First-principles data

The Ba_Hf-Ta_Hf complex in m-hafnium oxide (total spin moment of 0 μB in the -1 charge state and 1 μB in the -2 charge state) was studied in DD-r2SCAN + one-dimensional multiphonon theory with HSE06 coupling (remark: from an extrapolated curve; such values missed their lab check badly, and real capture can be far faster), where its direct NMP electron capture cross section, 300 K, charge state -1 equals 3.5e-16 cm². Within HISS + one-dimensional multiphonon theory with HSE06 coupling, interstitial H in wurtzite BeO (P63mc) (net spin 0 μB at charge +1 and 1 μB at charge 0, in a metastable form at charge +1) (remark: one charge is never the lowest (negative U); one vibration describes it poorly; the carrier changes its orbital on the way; from an extrapolated curve; near or past the s-wave limit, so it only shows fast capture; such values missed their lab check badly, and real capture can be far faster) is found to have a direct NMP electron capture cross section, 300 K, charge state +1 of 3.5e-13 cm². Within HSE06 + one-dimensional multiphonon theory, C on O's site next to a vacancy of O in beta-Ga2O3 (C2/m) (on the O site with 3 Ga neighbours at a mean 1.91 Å and the O site with 4 Ga neighbours at a mean 2.01 Å, net spin 0 μB at charge +2 and 1 μB at charge +1, in a metastable form at charge +2) (remark: one charge is never the lowest (negative U); the host also self-traps holes; the repulsion is overstated; such values missed their lab check badly, and real capture can be far faster) is found to have a direct nonradiative multiphonon hole capture cross section at T = 300 K, initial charge state +1 of 6.4e-24 cm², a direct nonradiative multiphonon hole capture cross section at T = 450 K, initial charge state +1 of 7.3e-23 cm², a hole capture coefficient Cp at 300 K by direct multiphonon capture, initial charge state +1 of 3.9e-17 cm³/s and an Ea(σp) near 300 K, q = +1 before capture of 0.16 eV. Within HISS + one-dimensional multiphonon theory with HSE06 coupling, the B_Ge-V_Ge complex in diamond-cubic germanium (Fd-3m) (total spin moment of 0 μB in the -1 charge state and 1 μB in the -2 charge state) (remark: the spin is unsure; the pair isn't bound at some charges; from an extrapolated curve; other routes probably dominate; such values missed their lab check badly, and real capture can be far faster) is found to have a direct NMP electron capture cross section, 300 K, charge state -1 of 7.7e-20 cm². Within DD-r2SCAN + one-dimensional multiphonon theory with HSE06 coupling, Si_C in beta-silicon carbide (total spin moment of 1 μB in the +1 charge state and 0 μB in the 0 charge state) (remark: the carrier changes its orbital on the way; other routes probably dominate; such values missed their lab check badly, and real capture can be far faster) is found to have a direct NMP electron capture cross section, 300 K, charge state +1 of 2.1e-24 cm². Within HSE06 + one-dimensional multiphonon theory, Pt_Ga in zinc-blende gallium phosphide (total spin moment of 1 μB in the -2 charge state and 0 μB in the -3 charge state) (remark: such values missed their lab check badly, and real capture can be far faster) is found to have a direct NMP electron capture cross section, 300 K, charge state -2 of 3.5e-18 cm², a direct NMP electron capture cross section, 150 K, charge state -2 of 5.7e-19 cm², a direct NMP electron capture cross section, 450 K, charge state -2 of 7.3e-18 cm², an electron capture coefficient Cn at 300 K by direct multiphonon capture, initial charge state -2 of 6.6e-11 cm³/s and an activation energy of the electron capture cross-section near 300 K, charge state -2 of 0.05 eV. The Ge_Si-C_i complex in c-silicon (total spin moment of 1 μB in the +1 charge state and 0 μB in the 0 charge state) was studied in r2SCAN + one-dimensional multiphonon theory with HSE06 coupling (remark: other routes probably dominate; such values missed their lab check badly, and real capture can be far faster), where its direct NMP electron capture cross section, 300 K, charge state +1 equals 1.7e-21 cm². Zr_i in baddeleyite (zirconia) (total spin moment of 1 μB in the +1 charge state and 0 μB in the 0 charge state) was studied in HSE06 + one-dimensional multiphonon theory (remark: near or past the s-wave limit, so it only shows fast capture; such values missed their lab check badly, and real capture can be far faster), where its direct NMP electron capture cross section, 300 K, charge state +1 equals 3.3e-13 cm², its direct NMP electron capture cross section, 150 K, charge state +1 equals 6.2e-13 cm², its direct NMP electron capture cross section, 450 K, charge state +1 equals 2.2e-13 cm², its electron capture coefficient Cn at 300 K by direct multiphonon capture, initial charge state +1 equals 2.2e-06 cm³/s and its activation energy of the electron capture cross-section near 300 K, charge state +1 equals -0.02 eV.